Formula, Space group, Functional, Result
Al₅As₃S₃ (010) surface, No. 25, r²SCAN, specific surface energy 0.81 J/m²
BaSiN₂, No. 64, "G0W0 from r2SCAN, with spin-orbit coupling where it matters, at 300 K", electron DOS effective mass (G0W0) 2.32 m_0
CaSnF₄, No. 123, HSE06, theoretical minimum direct energy gap 5.04 eV; theoretical band gap including spin-orbit coupling 4.51 eV
CsCuZrS₃, No. 63, r²SCAN, net magnetic moment μ 0.00 Bohr magnetons per atom